{"formula": "TiAl3-type Pd3In", "case": "point defect Tl(In), 1/8 substitution", "xc": "hybrid DFT (HSE06)", "electronic DOS in a window of about ±0.4 eV centered on the Fermi energy [states/eV per atom]": 0.288}
{"formula": "MgCdSSe", "sg": "P3m1", "xc": "HISS", "calculated largest eigenvalue gap in the neighborhood of the Fermi level [eV]": 3.225, "calculated electronic gap between occupied and empty levels [eV]": 3.225}
{"formula": "Mg1 Ti1 Zn2(110) surface", "sg": "Fm-3m", "case": "thickness t = 6.7 Å", "xc": "HSE12", "electronic DOS in a window of about ±0.2 eV centered on the Fermi energy [states/eV per atom]": 0.292}
{"formula": "Al2 C1 S1", "sg": "P-4m2", "xc": "mBJ", "calculated largest eigenvalue gap in the neighborhood of the Fermi level [eV]": 1.341, "calculated electronic gap between occupied and empty levels [eV]": 1.341}